Simulation summary

Task: estimate the DFT-LDA result for rhombohedral AgSbTe2.
Answer: mean magnitude of the group velocity on the Fermi surface 8.099 10⁵ m/s

Q: What does DFT (r2SCAN) give for SnSi3 (P3m1) (-1.6% biaxial strain in the (0001) plane) (remark: doubtful: the gap is so narrow that the bands may be crossed or inverted)?
A: The calculated min. direct gap is 0.574 eV.